First-principles data

Calculations on a Zr-on-In substitution in hexagonal gadolinium indate (1 in 6) with GGA-PBEsol yield a substitution energy of -4.1 eV. With GGA-PBEsol, we obtain for a Bi-on-Sb substitution (site 3 of 5) in Ga₄Al₂AsSb₅ (P3m1, No. 156) (1 in 20) a substitution energy of 0.5 eV. With DFT-LDA, we obtain for B substituting for Si (site 3 of 3) in Si5GeSn4 (I-4m2) (1 in 15) (remark: doubtful: it includes the strain energy of another functional's geometry) a substitution energy of 1.2 eV. With r2SCAN meta-GGA, we obtain for Au substituting for Cd (site 4 of 7) in Cd7Se2Te5 (R3m) (1 in 21) a substitution energy of 2.2 eV. With rev-vdW-DF2, we obtain for Au substituting for Pd in PdTe2 (P-3m1) (1 in 9) a substitution energy of 0.7 eV. With GGA-PBEsol, we obtain for a Zn-on-Al substitution (next to 2 N) in Al₃NP₂ (Imm2, No. 44) (1 in 27) a substitution energy of 1.3 eV. Calculations on Pt substituting for Ge (6-fold site) in Ge3N4 (I41/amd) (1 in 12) with r2SCAN meta-GGA yield a substitution energy of 1.4 eV. Calculations on a Ge-on-Si substitution in TiNb₂Si₂ (P4/mbm, No. 127) (1 in 12) with GGA-PBEsol yield a substitution energy of 0.5 eV. With GGA-PBEsol, we obtain for a Sn-on-Si substitution in AlSiCN (P3m1, No. 156) (1 in 18) a substitution energy of 3.1 eV. Calculations on a B-on-C substitution (site 2 of 6) in Ta₃TiV₂C₆ (P3m1, No. 156) (1 in 24) with r2SCAN+rVV10 (remark: doubtful: the cells may differ in a second way, such as a distortion that only some of them made, so their differences needn't come from the stated change) yield a substitution energy of 0.6 eV. With MACE-MPA-0 (machine-learned potential), we obtain for Pb substituting for Bi in Nb3Bi (Pm-3n) (1 in 8) a substitution energy of 0.3 eV. Calculations on a Lu-on-Zr substitution in K₂PbZrTe₄ (P2/m, No. 10) (1 in 4) with MS-PBEl (remark: doubtful: it includes the strain energy of another functional's geometry) yield a substitution energy of -0.7 eV. Calculations on an Au-on-As substitution (6-fold site) in arsenic triselenide (C2/m, No. 12) (1 in 12) with GGA-PBEsol (remark: doubtful: it includes the strain energy of another functional's geometry) yield a substitution energy of 1.1 eV. Calculations on a Zn-on-Ga substitution in Fe₅Ga (C2/m, No. 12) (1 in 4) with r2SCAN+rVV10 (remark: doubtful: it includes the strain energy of another functional's geometry) yield a substitution energy of 0.4 eV. With PET-OMat-S (machine-learned potential), we obtain for Sb substituting for Ta in TaAs (I41md) (1 in 18) a substitution energy of 3.6 eV. With MACE-MPA-0 (machine-learned potential), we obtain for a Co-on-Ir substitution (site 2 of 3) in La₂Ir₅B₄ (Fmmm, No. 69) (1 in 15) a substitution energy of 0.6 eV. Calculations on Bi substituting for Mg in MgLaNO (Pca21) (1 in 8) with r2SCAN meta-GGA yield a substitution energy of 5.6 eV. Calculations on Sn substituting for In (site 6 of 7) in In7P4As2Sb (Imm2) (1 in 14) with r2SCAN+SOC (remark: doubtful: it includes the strain energy of another functional's geometry) yield a substitution energy of 1.4 eV. Calculations on Li substituting for Ag (next to 8 Ag and 4 Zn) in Ag4Zn (C2/m) (1 in 28) with PET-MAD-S 1.6 (machine-learned potential) yield a substitution energy of -0.5 eV. With r2SCAN+D4, we obtain for an I-on-Se substitution (site 2 of 2) in ZnIn₂S₂Se₂ (P1, No. 1) (1 in 10) (remark: doubtful: it includes the strain energy of another functional's geometry) a substitution energy of 1.5 eV. With DFT-LDA, we obtain for Al substituting for Sn in SnGe2 (I41/amd) (1 in 10) a substitution energy of 0.0 eV. With PET-MAD-S 1.6 (machine-learned potential), we obtain for a P-on-C substitution (site 2 of 5) in SnSi₄C₅ (Cm, No. 8) (1 in 15) a substitution energy of 0.7 eV. With HSE06 hybrid DFT, we obtain for an In-on-Sn substitution in ZrSnS₄ (Pmn2₁, No. 31) (1 in 4) (remark: doubtful: it includes the strain energy of another functional's geometry) a substitution energy of 1.0 eV. Calculations on Au substituting for Zn (site 2 of 2) in ScZn2BiO6 (R3) (1 in 8) with SCAN+rVV10 (remark: doubtful: it includes the strain energy of another functional's geometry) yield a substitution energy of 5.0 eV. With r2SCAN meta-GGA, we obtain for a F-on-O substitution (site 7 of 8) in Ca₂Ru₃O₈ (P1, No. 1) (1 in 16) a substitution energy of -1.0 eV. Calculations on a Zn-on-Al substitution (site 3 of 8) in Ti₂TaMoAl₈ (Pmm2, No. 25) (1 in 16) with r2SCAN meta-GGA (remark: doubtful: it includes the strain energy of another functional's geometry) yield a substitution energy of 0.3 eV. Calculations on a Ga-on-Al substitution in CrCuAl (P4/nmm, No. 129) (1 in 8) with HSE06 hybrid DFT yield a substitution energy of 0.3 eV. Calculations on a Ge-on-In substitution (next to 1 N) in In₃AlN₂As₂ (Cm, No. 8) (1 in 12) with HSE06 hybrid DFT yield a substitution energy of -0.3 eV. Calculations on a Rb-on-Ba substitution in Ba₂SrGa (P4/mmm, No. 123) (1 in 16) with SevenNet-0 (machine-learned potential) yield a substitution energy of 0.9 eV. With DFT-LDA, we obtain for a Zn-on-Cd substitution (site 4 of 4) in Cd₄HgSeTe₄ (Cm, No. 8) (1 in 12) (remark: doubtful: it includes the strain energy of another functional's geometry) a substitution energy of -0.1 eV. With DFT-LDA, we obtain for a Sb-on-Se substitution in MgPb₂S₂Se (P3m1, No. 156) (1 in 4) a substitution energy of 2.4 eV. With GGA-PBEsol, we obtain for a Ga-on-Al substitution in AuAl (Cmcm, No. 63) (1 in 12) a substitution energy of 0.4 eV.